CaHfIr$_{2}$Al (space group I$\bar{4}$m2) was studied in PBEsol, where its intrinsic resistivity at 300 K equals 24.7 uOhm cm.
LuH$_{2}$Br (space group R$\bar{3}$m) was studied in rVV10, where its bulk modulus B$_{0}$ equals 43 GPa.
Within PBEsol, In2Al2N3As (space group Cmm2) (at 1.5 GPa) is found to have a wavenumber of the lowest-lying optical phonon at the Brillouin zone centre (negative if imaginary) of 85.72 cm-1.
MgTiRhAl (space group F$\bar{4}$3m) was studied in LDA (remark: without LO-TO splitting), where its ω$_{max}$(Γ) equals 371 cm-1.
AuCdAlS$_{3}$ (space group Cm) was studied in PBEsol, where its average volume per atom equals 21.9 Å^3/atom.
Within PET-MAD-S 1.6 (machine-learned potential), CaMg$_{5}$Sb$_{4}$ (space group P$\bar{3}$m1) (remark: without LO-TO splitting) is found to have an ω$_{max}$(Γ) of 253 cm-1.
Ta$_{2}$SiP (space group P4mm) was studied in rVV10, where its E$_{form}$ equals -0.36 eV/atom.
Na$_{2}$N$_{3}$I (space group P4/mbm) was studied in HSE06, where its calculated E$_{gap}$ equals 4.00 eV.